Computed values

SnSiS4 [I-4] by PET-OMAD-S (machine-learned potential) → mixing energy relative to SnS2 and SiS2 in the I-42d structure -16.36 meV/atom
Sn3SiS8 [C2] by GGA-PBE → mixing energy relative to SnS2 and SiS2 in the I-42d structure -5.841 meV/atom